formula  symmetry  functional  formation energy per atom [eV/atom]
RuVN2  P-6m2  rVV10  -0.18